DFT results

NiS5Y6 (#12) / DFT (r2SCAN) / reflectivity at 450 nm: 25 % / reflectivity at 550 nm: 36 % / reflectivity at 633 nm: 44 % / reflectivity at 650 nm: 45 %
RhIrPt2 (P4/nmm) / DFT (r2SCAN) / volume-normalised absorption cross-section of a small spherical particle in water over 400–700 nm: 7.9 μm²/μm³ / volume-normalised absorption cross-section of a small spherical particle in water over 700–1350 nm: 1.5 μm²/μm³
Na2Mn2VTe6 (C2/m) / r²SCAN+rVV10 / ρ × λ (worst axis): 160 ×10⁻¹⁶ Ω m² / spin polarization P of the electric current: 74 %
HfLaO6Sb (#163), 121Sb Mössbauer parameters / DFT (r2SCAN) / δ(Sb) relative to InSb: 8.22 mm/s / e²qQ for Sb: -0.78 mm/s / EFG Vzz (Sb): 1.78 ×10²¹ V/m² / (Vxx − Vyy)/Vzz at the Sb site: 0.00